Crystal, Case, Method, net atomic charge of aluminum from intrinsic atomic orbitals [e], Intrinsic atomic orbital charge on the malonate ligand [e], IAO group charge averaged over the water ligands [e], Maximum hydrogen IAO charge [e]
Al(C3H3O4)(H2O)4²⁺ (aq), "octahedral, singlet, ligand bound by 2 carboxyl O, protonated at carboxyl O; ligand, in any protonation state: malonate", ωB97M-V/SMD//B3LYP-D4 with no outer waters, 1.53, -0.44, 0.23, 0.460